DFT results

amorphous Nb2O5-TiO2-GeO2-SiO2 (molar ratio 29:36.1:23.2:11.6) / r2SCAN (remark: a learned potential made the glass) / static dielectric constant: 19.4
amorphous In2O3-Al2O3-WO3 (molar ratio 61.4:14:24.6) / r2SCAN with HSE06's shift (remark: a learned potential made the glass) / calculated Tauc gap: 3.21 eV / refractive index at 633 nm: 2.048
amorphous HfO2-Sc2O3-Al2O3-La2O3 (molar ratio 64.9:15.5:12.8:6.8) / r2SCAN with HSE06's shift (remark: a learned potential made the glass) / calculated Tauc gap: 5.50 eV / refractive index at 633 nm: 2.001
amorphous ZnO-SiO2-In2O3-HfO2 (molar ratio 38.6:35.1:17:9.4) / r2SCAN+rVV10 (remark: a learned potential made the glass) / density: 5.316 g/cm³ / Young's modulus: 86.6 GPa / mean coordination of the cations: 4.76 / mean bond length: 1.970 Å / formation energy: -2.32 eV/atom
amorphous Al0.68Si0.2La0.12O1.33N0.18 / r2SCAN with HSE06's shift (remark: a learned potential made the glass) / refractive index at 633 nm: 1.753
amorphous Al0.66Mg0.29B0.05O1.2N0.1 / r2SCAN with HSE06's shift (remark: a learned potential made the glass) / calculated Tauc gap: 4.91 eV / refractive index at 633 nm: 1.697
amorphous Sb24As22Ge17S37 / r2SCAN (remark: a learned potential made the glass) / static dielectric constant: 18.6
amorphous HfO2-TiO2-Ta2O5 (molar ratio 57.8:35.3:7) / r2SCAN (remark: a learned potential made the glass) / static dielectric constant: 23.2